With PBEsol, we obtain for a two-dimensional (2D) nanosheet of NbMo3O8 an average nearest-neighbor distance of 2.025 Å, a thickness t measured between outermost atomic centres of 2.398 Å, an a-axis length of 5.683 Å, an average bond length from Mo to its 6 closest atoms of 2.024 Å and an average bond length from Nb to its 6 closest atoms of 2.053 Å.
With PBE, we obtain for the (110) surface of TaNb3 in Fm-3m (7.0 Å film) an average nearest-neighbor distance of 2.808 Å, a slab thickness between the outermost nuclei of 4.586 Å and a shortest nearest-neighbor distance of 2.786 Å.
With r2SCAN, we obtain for the (110) surface of half-Heusler yttrium platinum antimonide (4.6 Å thick) an average nearest-neighbor distance of 2.678 Å, a slab thickness between the outermost nuclei of 2.477 Å and a shortest nearest-neighbor distance of 2.624 Å.
Calculations on the (11-20) surface of hexagonal vanadium monoselenide in P6_3/mmc (5.5 Å thick) with PBEsol (remark: not the ground state) yield an average nearest-neighbor distance of 2.366 Å, a slab thickness between the outermost nuclei of 3.773 Å and a shortest nearest-neighbor distance of 2.299 Å.
Calculations on the (100) surface of monoclinic InCu3O2 in P2 (13.7 Å thick) with PBE yield an average nearest-neighbor distance of 1.935 Å and a shortest nearest-neighbor distance of 1.830 Å.
Calculations on a two-dimensional (2D) nanosheet of 3R-indium zinc sulfide (layer number N = 1) with PBE+D3(BJ) yield an average nearest-neighbor distance of 2.425 Å, a thickness t measured between outermost atomic centres of 9.463 Å and an a-axis length of 3.883 Å.
With PBEsol, we obtain for the (001) surface of potassium chloride (18.7 Å thick) an average nearest-neighbor distance of 3.103 Å and a slab thickness between the outermost nuclei of 15.63 Å.
Calculations on the (10-11) surface of rhombohedral Bi in R-3m (7.5 Å film) with PBE yield an average nearest-neighbor distance of 3.123 Å, a slab thickness between the outermost nuclei of 5.530 Å and a shortest nearest-neighbor distance of 3.123 Å.